Simulation summary

Within mBEEF, TaMnRh6 (P4/mmm, no. 123) (remark: doubtful: it includes the strain energy of another functional's geometry) is found to have a heat of formation of -0.45 eV/atom.